Calculated properties

compound & space group & case & method & remark & result \\
\hline
(0 1 0) Fe$_2$CoNi$_3$ surface & Cmmm, No. 65 & film 20.9 angstroms in thickness & WC & - & work function φ 4.35 eV \\
Pb2HgSnTeSe3 & Pm & - & r2SCAN-L & - & density of states within about 0.4 eV of the Fermi energy 0.152 states/eV per atom \\
Fe$_3$Pt$_5$CoNi & Pm, No. 6 & - & PBEsol+DMFT & - & largest screened d-shell local moment in the paramagnetic phase 2.763 μB; maximum equal-time d-shell moment 2.944 μB \\
MnCu$_2$Ga & Fm$\bar{3}$m, No. 225 & - & DFT (PBEsol) & - & cell volume per atom 12.5 Å³/atom \\
In6GaAlN8 & Cm & neutral N vacancy (site 4 of 8), 32-atom cell & B3PW91 & doubtful & total spin magnetic moment of the cell 0.000 μB; maximum site-projected spin moment 0.000 μB \\
U2Rh2In & P4/mbm & neutral In vacancy, 30-atom cell, from the pure elements & SevenNet-0 (machine-learned potential) & - & formation energy E$_f$ 1.57 eV \\
MgMnPd$_6$ & I4mm, No. 107 & - & r2SCAN meta-GGA & - & lattice parameter along the a axis 3.921 Å; cell length c 15.66 Å \\
HfZr2Se2Te4 & Cm & - & rVV10 & - & cell volume per atom 29.8 Å³/atom \\
Hf2AlB6 & - & (10-10) film, about 9 Å thick ({11-20} on the underlying hexagonal axes) & WC+SOC & - & work function φ 4.31 eV \\
BaZrNb$_2$O$_8$ & P$\bar{3}$m1, No. 164 & - & MACE-MPA-0 (machine-learned potential) & - & wavenumber of the lowest-lying optical phonon at the Brillouin zone centre (negative if imaginary) -50.45 cm-1 \\
(1 0 1) Rb$_4$SSe surface & P4/mmm, No. 123 & film 4.5 angstroms in thickness & HISS & - & calculated minimum direct band gap 2.616 eV \\
Hf$_3$TaS$_2$Te$_3$Se$_3$ & Pm, No. 6 & - & HSE06+D3(BJ) & - & cell volume per atom 23.9 Å³/atom \\
half-Heusler TiPtGe & F-43m & Pd substituting for Ge, 1 in 8 & HSE06 hybrid DFT & - & calculated largest E$_g$ near the Fermi energy 0.648 eV; calculated ε(lowest unoccupied) − ε(highest occupied) 0.000 eV \\
SnPbGe4Si10 & Amm2 & - & DFT (PBEsol) & - & cell volume per atom 22.5 Å³/atom \\
Cu$_3$In & I4/mmm, No. 139 & point defect Pd$_\text{Cu}$ (site 2 of 2), sublattice concentration 1/24 & SOGGA & - & density of states within about 0.4 eV of the Fermi energy 0.285 states/eV per atom \\
Ta$_2$NbMoB$_4$ & Amm2, No. 38 & neutral point defect H$_\text{i}$, 24-atom host supercell & DFT (PBEsol) & - & index of refraction at 589 nm 2.910; index of refraction at 193 nm 1.976 \\